Computed values

r²SCAN+rVV10 predicts that SnSb2Se3S (Pmc21) has a calculated band-gap energy of 0.86 eV.